bare GaAs(110), surface As atom (bonded to 2 Ga, and to O of the adsorbate; 0.1 Å above the adsorbate-free surface's top heavy atom) beside reacted H2O2 (split into H2O (on Ga) and O (on As and Ga)), coverage 0.74 per nm²; PBEsol ΔSCF on r2SCAN+rVV10 geometries (remark: its lab check passed, but had no case like this; its calibration, in a metal, may not carry over; other products may be lower); BE(As 3d5/2) relative to E_vac of the surface prior to adsorption (single-line experimental calibration) 46.24 eV